Simulation summary

* Ti2Co3NiAl6 (space group I4mm): MACE-MPA-0 (machine-learned potential) bulk modulus 163 GPa